chalcopyrite ZnSiAs2 by r2SCAN, without spin-orbit coupling, at 300 K → conduction-band density of states effective mass 0.65 mₑ, DOS effective mass md* for holes 0.40 mₑ
wurtzite LiBr by r2SCAN+rVV10, without spin-orbit coupling, at 300 K → conduction-band density of states effective mass 0.41 mₑ, DOS effective mass md* for holes 2.45 mₑ